DFT results

r²SCAN predicts that Na8Rb2Cs2AsP3 in Fmm2 has a ΔE_mix vs. Pmm2 CsRbNa4As2 and Pmm2 CsRbNa4P2 of 0.318 meV/atom.